DFT results

BeInVF6 in P1 was studied in r²SCAN+U+rVV10, where its mean electron mass equals 27.00 electron masses.
Within r²SCAN+rVV10, K2ThCl8 in C2/m is found to have a mean electron mass of 35.00 electron masses.
NaLi2PSe4 in I-42m was studied in r2SCAN meta-GGA, where its mean electron mass equals 0.57 electron masses.
Li4Y3SbSe8 in R-3m was studied in r2SCAN meta-GGA, where its mean electron mass equals 0.61 electron masses.